DFT results

Pt2Al3 (P-3m1) (-1.2% uniaxial strain along [0001]) was studied in rMS-RPBEl, where its electronic DOS in a window of about ±0.2 eV centered on the Fermi energy equals 0.178 states/eV per atom, its strain energy per atom equals 2.012 meV/atom and its uniaxial stress (+ tensile, − compressive) equals -3.398 GPa. PdCo2Pt5Ni2 intermetallic (P2/m) (+1% [100] uniaxial strain) was studied in DFT-r2SCAN, where its electronic DOS in a window of about ±0.2 eV centered on the Fermi energy equals 0.827 states/eV per atom, its spin polarization near the Fermi level equals -50.86 %, its maximum site-projected spin moment equals 2.223 Bohr magnetons, its strain energy per atom equals 1.092 meV/atom and its uniaxial stress (+ tensile, − compressive) equals 2.573 GPa. CoPtNiGa (P4/nmm) was studied in DFT-r2SCAN, where its electronic DOS in a window of about ±0.2 eV centered on the Fermi energy equals 0.690 states/eV per atom, its spin polarization near the Fermi level equals -67.72 % and its maximum site-projected spin moment equals 1.560 Bohr magnetons. Within DFT-r2SCAN, Ga4NAs2P (R3m) is found to have an electronic DOS in a window of about ±0.2 eV centered on the Fermi energy of 0.054 states/eV per atom. SrMnGa intermetallic (P4/nmm) was studied in HISS, where its electronic DOS in a window of about ±0.2 eV centered on the Fermi energy equals 0.257 states/eV per atom, its spin polarization near the Fermi level equals 99.75 % and its maximum site-projected spin moment equals 4.247 Bohr magnetons. Hf5Mn4Cu (P4/mmm) was studied in DFT-PBEsol, where its electronic DOS in a window of about ±0.2 eV centered on the Fermi energy equals 1.069 states/eV per atom, its spin polarization near the Fermi level equals -34.76 % and its maximum site-projected spin moment equals 0.902 Bohr magnetons. In2Ga3As2Bi3 (Imm2) (biaxial ε_∥ = -0.75%, (001) plane) was studied in DFT (LDA), where its electronic DOS in a window of about ±0.2 eV centered on the Fermi energy equals 0.107 states/eV per atom. V4FeZn (P4/mmm) was studied in r2SCAN-L, where its electronic DOS in a window of about ±0.2 eV centered on the Fermi energy equals 0.924 states/eV per atom and its maximum site-projected spin moment equals 1.253 Bohr magnetons. Within DFT-PBEsol, Lu5Se4S (I4/mmm) is found to have an electronic DOS in a window of about ±0.2 eV centered on the Fermi energy of 0.408 states/eV per atom. the chromium gallium germanide Cr6GaGe (Pm-3) (biaxial ε_∥ = +2.4%, (001) plane) was studied in SCAN, where its electronic DOS in a window of about ±0.2 eV centered on the Fermi energy equals 0.771 states/eV per atom. Within DFT-r2SCAN, MnCoPd2Ni2 (P2/m) is found to have an electronic DOS in a window of about ±0.2 eV centered on the Fermi energy of 0.642 states/eV per atom, a spin polarization near the Fermi level of -52.97 % and a maximum site-projected spin moment of 3.731 Bohr magnetons. rocksalt tantalum(IV) carbide (biaxial ε_∥ = -1.2%, (111) plane) was studied in GW (G₀W₀@PBEsol), where its electronic DOS in a window of about ±0.2 eV centered on the Fermi energy equals 0.288 states/eV per atom and its mean Fermi velocity ⟨v_F⟩ equals 10.39 10⁵ m/s. Within DFT-PBEsol, the hafnium tantalum nitride HfTa4N4 (I4/m) is found to have an electronic DOS in a window of about ±0.2 eV centered on the Fermi energy of 0.423 states/eV per atom. AuSe2Br6 (P-1) (under 2 GPa) was studied in DFT (LDA), where its electronic DOS in a window of about ±0.2 eV centered on the Fermi energy equals 0.311 states/eV per atom. Within DFT (LDA), Pd4Ag5 intermetallic (C2/m) (biaxial ε_∥ = +0.75%, (001) plane) is found to have an electronic DOS in a window of about ±0.2 eV centered on the Fermi energy of 0.363 states/eV per atom. Within v2-sregTM, Pt3Ir2Co5 (P3m1) is found to have an electronic DOS in a window of about ±0.2 eV centered on the Fermi energy of 1.057 states/eV per atom, a spin polarization near the Fermi level of -20.09 % and a maximum site-projected spin moment of 1.917 Bohr magnetons.